Simulation summary

At the r²SCAN+rVV10 level, perovskite-phase SrZrO3 with Ca occupying 4 of the Sr sites in 8 formula units (one quasi-random cell, stress-free) (remark: not checked against measurements; the perovskite cell's tilts and polarity may come from its cation order) shows a formation energy relative to 0.5 perovskite SrZrO3 + 0.5 perovskite CaZrO3 of 55.7 meV per formula unit.
At the HISS level, the Hf-vacancy pair (Hf(In)–Vac(O)) in InGaZnO4 in P2/m (with its cations ordered, on the In site with 6 O neighbours at a mean 2.19 Å and the O site with 3 In + 1 Zn neighbours at a mean 2.12 Å, net spin 1 μB at charge +2 and 0 μB at charge +1, in a metastable form at charge +2) (remark: one charge is never the lowest (negative U); the pair isn't bound at some charges) shows a total mass-weighted distortion ΔQ (+2/+1) of 6.06 amu^½ Å and a peak atomic displacement for the +2/+1 charge-state pair of 0.62 Å.
At the scalar-relativistic r²SCAN level, the H + Pb system (two neutral atoms in free space) (lowest electronic state found, positive if the Pb end is positive) shows a dipole moment function μ(R) at R = 1.3 Å of -0.83 D, a dipole moment function μ(R) at R = 1.4 Å of -0.51 D and a dipole moment function μ(R) at R = 1.5 Å of -0.17 D.
According to PBE0-D3(BJ), the gas-phase reaction AlH2(OEt) → AlH3 + MeCHO (remark: not checked against measurements) has an enthalpy change of the reaction at 298 K of 202.7 kJ/mol and a ΔS of reaction at T = 298 K and p = 1 bar of 140 J/(mol K).
According to r²SCAN+rVV10, a single Mo adatom on Ni-substituted Ta(110) (Ni in 1/4 of the top layer) (remark: not checked against measurements; the slab's magnetism may be an artefact; the added element's arrangement is assumed) has a lowest hopping diffusion barrier of 1.636 eV and an adatom–surface atom exchange barrier, Eex of 0.246 eV.
According to harmonic transition-state theory on optB88-vdW//rev-vdW-DF2, *CH2C(C)C(CH2)CH2 → *CH2CCH2 + *CH2CC on the Al-terminated (100) facet of RuAl (remark: the same calculation in rev-vdW-DF2 missed its lab check on barriers) has a log10 of the forward rate constant in s⁻¹ at 200 °C of 0.8, a log10 of the forward rate constant in s⁻¹ at 300 °C of 3.0, a log10 of the forward rate constant in s⁻¹ at 400 °C of 4.6 and a log10 of the reverse rate constant in s⁻¹ at 300 °C, per site at unit coverages of 4.7.
At the transition-state theory on r²SCAN+rVV10 level, the reaction [C5H7O2]* + Ru(tmm)(CO)3 → [C5H7O2]Ru(tmm)(CO)2* + CO (Ru(tmm)(CO)3 = tricarbonyl(trimethylenemethane)ruthenium) at a full inhibitor layer of acetylacetone (enol) (bound by Hacac + OH* → C5H7O2* + H2O; 3.1 per nm²) on a-Ta2O5 slab with 4.7 surface OH per nm² (1.27 nm² cell, gas at 10 Pa) (remark: not checked against measurements; an unconfirmed saddle; one patch of a glass that a learned potential made; the slab has a lower form; with estimated vibrations) shows a base-10 logarithm of the per-site net rate in s⁻¹ at 150 °C, assuming no competing reactions of -19.3, a base-10 logarithm of the per-site net rate in s⁻¹ at 250 °C, assuming no competing reactions of -15.7 and a base-10 logarithm of the per-site net rate in s⁻¹ at 350 °C, assuming no competing reactions of -13.3.
At the rev-vdW-DF2 level, Zn in place of one Pd atom 4.5 Å below the Pd(111) surface shows a height of Zn relative to the top atomic plane of the clean surface of -4.51 Å, a Zn displacement from the ideal lattice site of 0.01 Å, a nearest Zn–Pd separation of 2.73 Å, a q_Bader(Zn) of 0.55 e and a maximum host-atom displacement of 0.03 Å.
According to PBEsol + transition-state theory with r²SCAN vibrations, the Al vacancy on the Al/Cu-terminated (20-1) surface of C2/m CuAl (top atoms shifted to the lowest form found in the cut's own cell, cell with β = 125°) (remark: the same calculation in r2SCAN missed its lab check on pure metals' adatoms; its lowest form is Cu vacancy plus Cu on Al's site; this form of the face wouldn't be stable in equilibrium) has a decimal logarithm of the defect diffusivity in cm²/s for surface migration across [0-10] at 300 °C of -10.2, a log10(δD_s / cm³ s⁻¹) at 100 °C across [0-10], stoichiometric crystal of -26.2, a log10(δD_s / cm³ s⁻¹) at 300 °C across [0-10], stoichiometric crystal of -19.8 and a log10(δD_s / cm³ s⁻¹) at 400 °C across [0-10], stoichiometric crystal of -18.1.
According to r²SCAN on r²SCAN+rVV10 geometries, an O atom (bonded to H and S) of intact adsorbed MeSO3H on clean (0001) surface of ruthenium (coverage 0.99 per nm²) (remark: at best metastable, as a reacted form is lower) has a ground-state Bader charge of O of -1.30 e, a Bader charge on O in the core-hole state, including the charge of the hole of -0.82 e and an increase in the adsorbate's Bader electron population with the core hole (an overestimate of the charge transfer) of 0.64.
According to r²SCAN ΔSCF, substitutional N on the O site (N(O)) in quartz-type GeO2 (charge -1, atom: O with 2 Ge at 1.73 to 1.80 Å, 3.0 Å from the defect) (remark: such values missed their lab check) has an O 1s core-level shift relative to the perfect crystal of -1.11 eV, an initial-state O 1s binding-energy shift with respect to the pristine crystal of -1.02 eV and a core-hole screening component of the oxygen 1s XPS chemical shift vs. the defect-free crystal of -0.09 eV.
According to scalar-relativistic r²SCAN, an isolated pair of neutral Co and Y atoms (lowest electronic state found) has a splitting between the two lowest-energy electron configurations found (R = 0.4 Å) of 0.05 eV, a splitting between the two lowest-energy electron configurations found (R = 0.45 Å) of 0.19 eV, a splitting between the two lowest-energy electron configurations found (R = 0.5 Å) of 0.72 eV, a splitting between the two lowest-energy electron configurations found (R = 0.6 Å) of 0.08 eV, a splitting between the two lowest-energy electron configurations found (R = 1.1 Å) of 0.99 eV and a splitting between the two lowest-energy electron configurations found (R = 1.2 Å) of 0.86 eV.
At the r²SCAN+rVV10//rev-vdW-DF2 level, the reaction Ru(chd)(CO)3* → Ru(chd)(CO)2* + CO* on Ru/Si-terminated CsCl-type RuSi(110) precovered with 12.9 Si per nm² (1.7 nm² cell, chd: 1,3-cyclohexadiene) (remark: the same calculation in rev-vdW-DF2 missed its lab check on clean surfaces' barriers; the clean surface's value is doubtful; it binds differently on the clean surface) shows a change in transition-state energy from the clean surface, with both energies relative to the gas of 0.70 eV.
According to r²SCAN+rVV10, an unsupported 4-cation-layer (011) slab cleaved from ferroelectric o-Hf0.5Zr0.5O2 (Pca21) (polar axis c, Hf and Zr in alternate planes, with 1 × (F⁻ added on the positive face and O replaced by F on the negative face) per 37 Å² cell) (remark: not checked against measurements; the k-mesh can miss a band edge) has an ionization energy at the positive polar face of 8.39 eV, an ionization energy of the negative polar surface of 6.52 eV, an electron affinity (EA) on the face with positive polarisation charge of 4.09 eV, an electron affinity of the negative polar surface of 2.22 eV and a calculated band gap (counting any surface states) of 4.31 eV.
At the HSE06-D3(BJ)//r²SCAN+rVV10 level, the reaction O-H* + SiMe2(tBu)(NMe2) → O-SiMe2(tBu)* + HNMe2 (SiMe2(tBu)(NMe2) = (tert-butyl)(dimethylamino)dimethylsilane) on amorphous SiO2 with 4.1 OH per nm² (1.45 nm² cell) (remark: not checked against measurements; one patch of a glass that a learned potential made; the slab has a lower form) shows a reaction energy with the products still adsorbed, referenced to the separated reactants of -1.59 eV, a ΔEr for non-interacting reactants going to non-interacting products of -1.19 eV and a desorption energy E_des of the gas-phase product of 0.40 eV.
According to RPBE at r²SCAN's lattice, a vacancy of Ga next to interstitial F in wurtzite GaN in P63mc (charge -2, Cs symmetry) has a bond length r(F–N) in the defect centre of 1.470 Å.